Simulation summary

CrF6Mg (space group P312, no. 149), neutral interstitial F, cell size N_atoms = 24 by r²SCAN+rVV10 → total spin magnetic moment of the cell 5 μ_B, maximum spin magnetic moment on a single atom 1.711 μ_B
Zr6CI12 (space group R-3), neutral I vacancy (2-fold site), 38-atom cell by r2SCAN → total spin magnetic moment of the cell 1 μ_B, maximum spin magnetic moment on a single atom 0.234 μ_B
CaCr2HfO6 (space group R3), Sn substituting for Cr (site 1 of 2), 1 in 8 by r²SCAN+rVV10 → total spin magnetic moment of the cell 4 μ_B, maximum spin magnetic moment on a single atom 2.737 μ_B
C6Si5Sn (space group P-4m2, no. 115), neutral vacant Sn site, cell size N_atoms = 48 by PBEsol (remark: doubtful: the moment doesn't fit the electron count, so bands are partly filled on this k-mesh) → total spin magnetic moment of the cell 0.999 μ_B, maximum spin magnetic moment on a single atom 0.121 μ_B
Ba2Br2CN2 (space group C2/m, no. 12), Se substitutional on Br, 1 out of 8 by TM → total spin magnetic moment of the cell 1 μ_B, maximum spin magnetic moment on a single atom 0.455 μ_B
Cl2Mn2S (space group C2/m, no. 12), Cr substitutional on Mn, 1 out of 12 by PBEsol+SOC → total spin magnetic moment of the cell 1 μ_B, maximum spin magnetic moment on a single atom 4.288 μ_B, magnitude of the largest atomic orbital magnetic moment 0.022 μ_B
CdAt2 (space group R-3m), neutral At-on-Cd antisite (site 1 of 2), 24-atom cell by mBJ (remark: doubtful: the moment doesn't fit the electron count, so bands are partly filled on this k-mesh) → total spin magnetic moment of the cell 1.444 μ_B, maximum spin magnetic moment on a single atom 0.580 μ_B
Nb4Pt5Sn5 (space group I-4, no. 82), neutral antisite Nb on the Sn sublattice (4-fold site), cell size N_atoms = 28 by PBEsol → total spin magnetic moment of the cell 0.991 μ_B, maximum spin magnetic moment on a single atom 0.297 μ_B
alpha-copper(II) orthovanadate (space group P-1, no. 2), Ag substitutional on Cu (5-fold site), 1 out of 6 by r2SCAN → total spin magnetic moment of the cell 4 μ_B, maximum spin magnetic moment on a single atom 0.681 μ_B
ordered CsYS1.5Te0.5 (space group P3m1, no. 156), neutral vacant Y site (next to 6 S), cell size N_atoms = 32 by r2SCAN (remark: doubtful: the moment doesn't fit the electron count, so bands are partly filled on this k-mesh) → total spin magnetic moment of the cell 1.872 μ_B, maximum spin magnetic moment on a single atom 0.486 μ_B
Au2BaSe4Si (space group I222, no. 23), neutral antisite Si on the Au sublattice, cell size N_atoms = 32 by TASK → total spin magnetic moment of the cell 0.994 μ_B, maximum spin magnetic moment on a single atom 0.165 μ_B
CoAl11 (space group P-3m1), Ni substituting for Co, 1 in 4 by r2SCAN (remark: doubtful) → total spin magnetic moment of the cell 2.448 μ_B, maximum spin magnetic moment on a single atom 0.935 μ_B
rhombohedral BaTiO3 (space group R3m), Mg substituting for Ti, 1 in 7 by PBEsol → total spin magnetic moment of the cell 2 μ_B, maximum spin magnetic moment on a single atom 0.105 μ_B
MoSTe (space group P3m1, no. 156), neutral antisite Mo on the Te sublattice (site 1 of 3), cell size N_atoms = 36 by rVV10 (remark: doubtful) → total spin magnetic moment of the cell 0.100 μ_B, maximum spin magnetic moment on a single atom 0.023 μ_B
MoO5Zr (space group C2/c, no. 15), Cl substitutional on O (site 2 of 3), 1 out of 20 by mTASK → total spin magnetic moment of the cell 0.997 μ_B, maximum spin magnetic moment on a single atom 0.860 μ_B
ordered YSc1.5In0.5N3 (space group Pm, no. 6), neutral vacant Sc site (site 1 of 3), cell size N_atoms = 24 by LDA → total spin magnetic moment of the cell 1.02 μ_B, maximum spin magnetic moment on a single atom 0.258 μ_B
Mo2Se2Te4W (space group P-6m2, no. 187), Bi substitutional on Te (site 2 of 2), 1 out of 16 by TM (remark: doubtful: the moment doesn't fit the electron count, so bands are partly filled on this k-mesh) → total spin magnetic moment of the cell 0.750 μ_B, maximum spin magnetic moment on a single atom 0.110 μ_B
orthorhombic LaGaO3 (space group Pnma), Ba substituting for La, 1 in 8 by HSE06 → total spin magnetic moment of the cell 1 μ_B
M'-LuTaO4 (space group P2/c), Nb substituting for Lu, 1 in 4 by r2SCAN → total spin magnetic moment of the cell 2 μ_B, maximum spin magnetic moment on a single atom 1.398 μ_B
C2CdNiO6 (space group R-3, no. 148), Co substitutional on Ni, 1 out of 7 by r2SCAN → total spin magnetic moment of the cell 15 μ_B, maximum spin magnetic moment on a single atom 2.663 μ_B
In2PAs (space group Cm), Fe substituting for In (site 1 of 8), 1 in 16 by r²SCAN+rVV10 → total spin magnetic moment of the cell 5 μ_B, maximum spin magnetic moment on a single atom 3.603 μ_B
ordered YSc2.5In0.5N4 (space group R3m, no. 160), neutral vacant Y site (site 2 of 2), cell size N_atoms = 48 by SOGGA (remark: doubtful: the moment doesn't fit the electron count, so bands are partly filled on this k-mesh) → total spin magnetic moment of the cell 1.327 μ_B, maximum spin magnetic moment on a single atom 0.176 μ_B
tetragonal SrHfO3 (space group I4/mcm), K substituting for Sr, 1 in 6 by r²SCAN+D3(BJ)-ATM → total spin magnetic moment of the cell 0.995 μ_B, maximum spin magnetic moment on a single atom 0.080 μ_B
BaCaPb (space group Pnma), Bi substituting for Pb, 1 in 8 by PBEsol (remark: doubtful) → total spin magnetic moment of the cell 0.220 μ_B, maximum spin magnetic moment on a single atom 0.003 μ_B